- oxidation of the Si-Si linkage in Si(SiH$_3$)(OH)F-SiH$_3$ (a molecular model of silicon) in aqueous media with H$_2$O$_2$ as the oxidant, 3 further explicit waters, etchant at 1 mol/L, multistep oxidation: PBE0-D3(BJ)/SMD//B3LYP-D4 (remark: this method missed its lab check) Gibbs energy barrier at 25 °C (largest rise from the reactants or any minimum reached first) 75.3 kJ/mol, log10 of the Eyring rate per bond in s⁻¹ (25 °C, 1 mol/L of etchant) -0.4
- reaction in which HF cleaves the Si–O bond of the borosilicate glass model fragment Si(OH)$_3$-OB(OH)$_2$ in an aqueous medium, 3 further explicit waters, etchant at 1 mol/L, associative path: PBE0-D3(BJ)/SMD//B3LYP-D4 (remark: this method missed its lab check) Gibbs energy barrier at 25 °C (largest rise from the reactants or any minimum reached first) 61.0 kJ/mol, log10 of the Eyring rate per bond in s⁻¹ (25 °C, 1 mol/L of etchant) 2.1
- Si–Sn bond cleavage in SiH$_3$-SnH$_3$ (a cluster model of SiGeSn) by OH⁻ in aqueous solution, 3 further explicit waters, etchant at 1 mol/L, an alternative to the lowest path found, direct path with no adduct: ωB97M-V/SMD//B3LYP-D4 (remark: this method missed its lab check; a structure keeps a stray imaginary mode) Gibbs energy barrier at 25 °C (largest rise from the reactants or any minimum reached first) 56.7 kJ/mol
- reaction of H$_3$PO$_4$ with the aluminum silicate model compound Al(OH)$_2$(H$_2$O)-OSi(OH)$_3$ to break the Al–O bond under aqueous conditions, 3 further explicit waters, etchant at 1 mol/L, a path on which the metal first binds the new group: ωB97M-V/SMD//B3LYP-D4 (remark: this method missed its lab check; the metal has fewer neighbors than in many solids, so may react far more easily than its film; the metal may hold too few waters; ωB97M-V's barriers on metals are below measured ones; forms with a further bridge, which can be much lower, were left out) Gibbs energy barrier at 25 °C (largest rise from the reactants or any minimum reached first) 41.7 kJ/mol, log10 of the Eyring rate per bond in s⁻¹ (25 °C, 1 mol/L of etchant) 5.5